First-principles data

According to optB88-vdW on rev-vdW-DF2 geometries, an ordered monolayer of the alkyne C8H6 (R-C≡CH → RCC* + ½ H2, R = phenyl) on pristine (110) facet of Mo (4.09 molecules per nm², 2 per cell) (remark: not checked against measurements; noisy by about 0.05 eV) has a work function of the bare surface of 4.85 eV. According to optB88-vdW on rev-vdW-DF2 geometries, an ordered monolayer of the amine C8H19N (R-NH2 → RNH2*, R = octyl) on bare Cu(111) (3.64 molecules per nm², 1 per cell) (remark: not checked against measurements; noisy by about 0.05 eV) has a work function of the bare surface of 5.08 eV. According to optB88-vdW on rev-vdW-DF2 geometries, an ordered monolayer of the thiol C11H24S (R-SH → RS* + ½ H2, R = undecyl) on bare Au(111) (4.58 molecules per nm², 1 per cell) (remark: not checked against measurements; noisy by about 0.05 eV; without the herringbone reconstruction) has a work function of the bare surface of 5.46 eV. According to optB88-vdW on rev-vdW-DF2 geometries, an ordered monolayer of the thiol C4H10S (R-SH → RS* + ½ H2, R = butyl) on clean TiN(100) surface (3.2 molecules per nm², 2 per cell) (remark: not checked against measurements; noisy by about 0.05 eV) has a work function of the bare surface of 3.19 eV.